Zr4Zn3Al in P4/mmm, (110) facet, film 8.6 angstroms in thickness
functional: HSE
N(E) within ~0.2 eV of EF: 0.709 states/eV per atom

WFePd6 in P4/mmm
functional: HSE
largest single-site spin moment (m_max): 3.720 Bohr magnetons

Ba2Pd4As2BiSb in Cmcm
functional: r²SCAN
N(E) within ~0.4 eV of EF: 0.410 states/eV per atom
energy relative to the composition-weighted average of BaPd2AsSb and BaPd2AsBi in their I4/mmm forms: 1.993 meV per atom

Sc2InN3 in Pmmm, neutral V_N center (site 1 of 4), 24-atom supercell, referenced to the pure elements
functional: LDA
remark: doubtful: it includes the strain energy of another functional's geometry
E_f: 2.95 eV

magnesium acetylide, (110) film, about 14 Å thick, with silicon in place of the outermost carbon
functional: HSEsol
CBM depth below vacuum: 3.63 eV

In4Ga2As3Sb3 in Pm, neutral Sb-on-As antisite (site 3 of 3), 24-atom cell
functional: r²SCAN
average displacement of first-nearest-neighbor atoms away from the defect site: 0.115 angstrom
greatest distance moved by any host atom: 0.134 angstrom

L21 FeCo2Ga, Cr_Fe center, 1 in every 8 substituted
functional: PET-OMat-S (machine-learned potential)
substitutional energy: 0.63 eV

K2PdF4 in P4/mmm, neutral F vacancy, 28-atom cell
functional: GGA-PBEsol
total magnetic moment per cell: 1 Bohr magnetons
largest single-site spin moment (m_max): 0.524 Bohr magnetons

La2Au3Al4Si2 in Cmmm
functional: OFR2
N(E) within ~0.4 eV of EF: 0.369 states/eV per atom

SrBi₂O₆ in P-31m, Al at the Bi position, site fraction 1/6
functional: r²SCAN
unit-cell parameter a: 5.486 angstrom
unit cell dimension c: 5.356 angstrom
average bond length at the dopant site (6 nearest neighbors): 1.894 angstrom
change in cell volume per atom: -3.722 %

Zn4O3S in I-42m
functional: HSE12s
calculated smallest direct gap: 2.647 eV

In5AlAs6 in C2, neutral As_In center (site 4 of 5), 36-atom supercell, referenced to the pure elements
functional: r²SCAN+D4
E_f: 2.12 eV

CaMgP2TeSe5 in P1
functional: r²SCAN+D3(BJ)
remark: doubtful
average electron effective mass: 0.67 m₀

Cs4AuBr3 in Cmmm, neutral Au_Br center (site 2 of 2), 32-site supercell
functional: HSE
average displacement of first-nearest-neighbor atoms away from the defect site: 0.030 angstrom
greatest distance moved by any host atom: 0.031 angstrom

Cs6KNaS4 in I-42m
functional: WC
remark: doubtful: the cell and its end members may not have kept one structure
energy relative to the composition-weighted average of Cs3KS2 and Cs3NaS2 in their P-4m2 forms: -1.369 meV per atom

HfVS2TeSe, sheet
functional: GGA-PBEsol
N(E) within ~0.4 eV of EF: 0.560 states/eV per atom
DOS spin polarization near EF: 55.03 %
largest single-site spin moment (m_max): 1.068 Bohr magnetons
mixing energy relative to isostructural HfVS2Te2 and HfVS2Se2 sheets: 0.944 meV per atom

FeCo6Pd in P3m1
functional: GGA-PBEsol
N(E) within ~0.2 eV of EF: 0.979 states/eV per atom
DOS spin polarization near EF: -58.21 %
largest single-site spin moment (m_max): 2.406 Bohr magnetons

VMoO5 in Cm
functional: MACE-MPA-0 (machine-learned potential)
remark: without LO-TO splitting
highest-frequency Γ mode without LO–TO splitting: 864 cm-1

Mg3La4Ag in P4/mmm, Hg_Ag center, 1 in every 4 substituted
functional: LDA
remark: doubtful: it includes the strain energy of another functional's geometry
substitutional energy: -0.70 eV

NbMoN2 in P6_3/mmc, (11-20) facet, film 4.3 angstroms in thickness
functional: LDA
workfunction: 3.87 eV

ordered Zn0.25Hg0.75Te in P-43m
functional: r²SCAN
E_form: -0.28 eV/atom

AgNiS2 in P6_3/mmc
functional: GGA-PBEsol
N(E) within ~0.2 eV of EF: 0.605 states/eV per atom

BaPbFeNbO6 in F-43m
functional: SCAN0
calculated bandgap energy: 4.00 eV

ZrPtSi2 in P2_1/m
functional: r²SCAN
N(E) within ~0.4 eV of EF: 0.222 states/eV per atom

RuWO5 in Pmma
functional: LDA
calculated bandgap energy: 0.00 eV

ZrRhSb in F-43m
functional: LAK
calculated largest energy gap near the Fermi level: 1.450 eV
calculated highest occupied to lowest unoccupied eigenvalue gap: 1.450 eV

ruthenium trioxide in P6_322, (11-20) facet, film 4.7 angstroms in thickness
functional: r²SCAN
workfunction: 6.68 eV

ordered Mg0.2Cd0.8O in I4/m, (001) facet, film 4.6 angstroms in thickness
functional: r²SCAN+D3(BJ)
CBM depth below vacuum: 4.11 eV

AlGaGeO5 in Cmc2_1
functional: r²SCAN
density: 5.017 g cm⁻³
mean nearest-neighbour (NN) spacing: 1.850 angstrom
unit-cell parameter a: 3.617 angstrom
b lattice parameter: 9.580 angstrom
unit cell dimension c: 9.527 angstrom
mean interatomic distance between gallium and its 6 nearest neighbouring atoms: 2.006 angstrom

Ga7Te10 in R32, Cl_Te center (site 1 of 5), 1 in every 20 substituted
functional: GGA-PBEsol
substitutional energy: -0.37 eV

InSiTe3, Ga_Si center in a sheet, 1 in every 6 substituted
functional: HISS
workfunction: 5.87 eV

PbSnS2 in Pmmn, (010) facet, film 8.8 angstroms in thickness
functional: GGA-PBEsol
mean nearest-neighbour (NN) spacing: 2.766 angstrom
slab thickness between the outermost nuclei: 5.705 angstrom
shortest interatomic distance: 2.708 angstrom